Computed values

1. O vacancy near the interface of a HfO2 and SiO2 bilayer on Si(001), HfO2 outermost, interface 4 between the lower (001) face of Si and amorphous SiO2, 2.6 Å into the SiO2, 2 Si nearest neighbours: TASK (remark: one site in one model; one charge is only metastable; includes a wider rearrangement of the stack; not converged with the cell's size; the same calculation in HSE06 missed its lab check) ε(+2/0) − E_VBM, Si -0.70 eV, ε(+1/0) − E_VBM, Si -0.58 eV
2. zirconium(IV) oxide (ZrO2) (P4_2/nmc, #137), K at an interstitial site: r²SCAN (remark: a lower state may be missing; the spin is unsure) no. of unpaired electrons for defect charge +1 0.0, no. of unpaired electrons for defect charge 0 1, K local moment for q = 0 (PAW sphere) 0.15 Bohr magnetons
3. a-In–Ga–Zn–O with cation ratio In:Ga:Zn = 4:1:1, Zn atom (neighbours O at 1.92, 1.98 and 2.06 Å; H at 1.74 Å; nearest metal Zn at 2.74 Å; 1.74 Å from the defect) at interstitial H (charge -1; as H on metal; nearest metals Zn at 1.7 Å, In at 2.3 Å, In at 2.4 Å, In at 2.5 Å and In at 3.0 Å): r2SCAN ΔSCF (remark: not checked against measurements; a learned potential made the glass; usually not the lowest form at this charge; includes a lasting rearrangement of the glass; without the cell's charged background, about 0.2 eV higher per unit of positive charge) ΔEB(Zn 2p) with respect to the pristine-film Zn average 0.06 eV
4. p(2×2) asymmetric-dimer phase of bare Si(100), band of the antisymmetric C-H stretch of CH2 bonded to C and N (the higher in wavenumber of 2 such; one mode per cell) at the reacting site after the step Hf(NEtMe)4 → Hf(NEtMe)3* + NEtMe*, 1.2 nm² surface cell: r2SCAN+rVV10 (remark: not checked against measurements; this method's intensities are noisy on Si and Ge, and weak ones by twofold or more; the product may have lower forms) out-of-plane IR intensity per cell 0.1 km/mol
5. F-covered bixbyite In2O3(111) with 3.4 F atoms per nm², ligand transfer F* + SiCl2(CH3)2 → Cl* + SiFCl(CH3)2, which hands Cl to a top In atom (originally bonded to 3 O and 3 F), 1.78 nm² supercell: rev-vdW-DF2//r2SCAN+rVV10 (remark: not checked against measurements) reactant adsorption energy before reaction (negative means binding) -0.36 eV, ΔE (separated reactants → separated products) -0.79 eV, reaction energy from the separated reactants to the adsorbed products, before desorption -1.12 eV, desorption energy of the gaseous reaction product 0.33 eV
6. isolated system of one neutral sodium atom and one neutral aluminum atom, zero of energy at infinitely separated atoms, lowest electronic state obtained: scalar-relativistic ωB97M-V (remark: not checked against measurements) interaction energy at a separation of 1.4 Å 9.231 eV, interaction energy at a separation of 1.5 Å 6.985 eV, interaction energy at a separation of 1.6 Å 5.322 eV, interaction energy at a separation of 1.8 Å 3.062 eV, interaction energy at a separation of 2 Å 1.636 eV, interaction energy at a separation of 2.2 Å 0.615 eV
7. HfZrO4 (Pc), interstitial B, an ordered alloy, in the lowest form on its migration path: PBEsol (remark: a rival form or path lies close; not checked against measurements) Ω_rel for q = +3 with EF at the valence-band maximum 7.9 Å³, V_rel (q = +3, EF = CBM) 14.6 Å³
8. one Re atom on free-standing monolayer 1H-WS2 with one S vacancy in the upper face: rev-vdW-DF2 on r2SCAN+rVV10 geometries (remark: the same calculation in r2SCAN+rVV10 missed its lab check; a second code binds it more weakly) binding energy at the most stable site, relative to the free atom (positive = bound) 4.53 eV, saddle-point energy for passing through, measured from the free-atom limit -0.30 eV